{"formula": "NH2/NH-terminated β-Si3N4(0001) with 6.0 NH2 nm⁻² and 6.0 NH nm⁻²", "case": "surface N atom (bonded to 2 H and Si, and to Al of the adsorbate; donating an H bond to N; level with the adsorbate-free surface's top heavy atom; one of 2 alike) beside the adsorbed product of the step N-H* + AlEt3 → N-AlEt2* + C2H6, θ = 0.67 nm⁻²", "xc": "r2SCAN ΔSCF on r2SCAN+rVV10 geometries", "remark": "its lab check passed, but had no case like this; the product may have lower forms", "core-level N 1s binding energy (from the vacuum level of the adsorbate-free surface, calibrated to one measured line) [eV]": 402.50, "core-level N 1s binding-energy shift (relative to the substrate's own line) [eV]": 2.08, "initial-state part of the N 1s shift (relative to the substrate's own line) [eV]": 1.30, "final-state (screening) part of the N 1s shift (relative to the substrate's own line) [eV]": 0.78}